Formula & Space group & Case & Method & Remark & Result & experimental value \\
\hline
AcScTeO$_6$ & P312 & +2% uniaxial strain along [0001] & r²SCAN & - & volume 14.9 Å³/atom & - \\
NbNiSi & P$\bar{6}$2m & - & r²SCAN & - & formation energy -0.67 eV/atom & - \\
ordered In$_{0.2}$Sc$_{0.2}$Al$_{0.6}$N & R3m & +2.4% uniaxial strain along [0001] & r²SCAN & - & volume 12.4 Å³/atom & - \\
B3 BeTe & - & - & PBEsol+D3(BJ)+SOC & - & computed band gap 1.57 eV & band gap 2.8 eV (indirect) \\
SrHN & Cmcm & - & PBEsol & doubtful & mean electronic relative permittivity 4.508; long-wavelength refractive index (mean over directions) 2.123 & - \\
wurtzite ZnS & - & - & DD-RSH-CAM & - & computed band gap 4.17 eV & band gap 3.91 eV (2H, 2 K, gap at Gamma) \\
Hf$_2$BSe MAX phase & - & - & LDA & - & density of states within about 0.2 eV of the Fermi level 0.424 states/eV per atom & - \\
Fr$_2$KH$_3$ & I4/mmm & - & LDA+SOC & - & electron effective mass 0.53 m_e & - \\